When the reaction GeH4(g) → GeH3* + H* (dissociative adsorption; GeH3 goes to the In atom and H to the P atom) at two bonded surface atoms (bare In and bare P) on clean InP(110) (1.47 nm² cell) is calculated with r²SCAN+rVV10, the length of the new Ge-In bond in the product is 2.60 Å and the length of the new H-P bond in the product is 1.42 Å.